We ran GGA-PBE on the (10-10) surface of ScAlN2 in R-3m (5.3 Å film) and found that its ionization energy is 4.50 eV.
When MoS$_{2}$Se$_{2}$W in #8 is calculated with vdW-DF, the orientationally averaged effective hole mass (harmonic average) is 0.754 mₑ.
When CN$_{4}$Zr$_{5}$(100) surface in #12 (4.7-Å-thick slab) is calculated with GGA-PBEsol, the electronic density of states near the Fermi level (within about 0.2 eV) is 0.488 states/eV per atom.
We ran GGA-PBEsol on Fe$_{3}$Ge$_{2}$Rh$_{3}$Si in #174 and found that its calculated bandgap energy is 0.00 eV.
When an In dopant on a Si site in AsNbSi in #129 (1/8 substitution) is calculated with SevenNet-0 (machine-learned potential), the substitutional energy is 1.96 eV.
We ran MACE-MPA-0+D3(BJ) (machine-learned potential) on Br substituting for Te in Ga4TeSe3 in P3m1 (1 in 4) and found that its substitutional energy is -0.77 eV.
We ran revPBE on the (100) surface of β-Sn in I41/amd (5.9 Å film) and found that its electron work function is 3.79 eV. In the lab, it shows a work function of 4.4 eV ((100) face).
When AgAl(11$\bar{2}$0) surface in #187 (6.0-Å-thick slab) is calculated with GGA-PBE (remark: doubtful), the electronic density of states near the Fermi level (within about 0.2 eV) is 0.310 states/eV per atom.
When a Nb dopant on a Ti site in HfO$_{4}$Ti in #18 (1/4 substitution) is calculated with r2SCAN meta-GGA, the total spin magnetic moment of the cell is 1 μ_B and the largest on-site spin moment is 0.370 μ_B.
When the (110) surface of SnPbS2 in P4/mmm (11.8 Å film) is calculated with vdW-DF-cx, the E$_{vac}$ − E$_{CBM}$ is 3.27 eV.
When the (100) surface of In2S2Se in C2 (14.8 Å film) is calculated with rVV10, the E$_{vac}$ − E$_{CBM}$ is 5.59 eV.
We ran GGA-PBEsol on a neutral Te vacancy (site 2 of 6) in a sheet of BiSb$_{2}$ScTe$_{6}$ (cell size N$_{atoms}$ = 20) (remark: doubtful) and found that its E$_{vac}$ − E$_{CBM}$ is 4.54 eV.
When orthorhombic B$_{2}$Ru(100) surface (4.3-Å-thick slab) is calculated with r2SCAN meta-GGA, the electronic density of states near the Fermi level (within about 0.2 eV) is 0.386 states/eV per atom.
We ran DFT-LDA on the (110) surface of CeTe in Pm-3m (5.3 Å film) and found that its γ$_{surf}$ is 0.74 J/m2.
We ran DFT-LDA on Al$_{3}$Ga$_{4}$N$_{8}$Sc in #6 and found that its calculated max. energy gap near E$_{F}$ is 2.725 eV and its calculated E$_{gap}$ (HOMO-LUMO) is 2.725 eV.
When MoSSe in #164 is calculated with r²SCAN+rVV10 (remark: doubtful: it includes the strain energy of another functional's geometry), the E$_{f}$ is -0.89 eV per atom.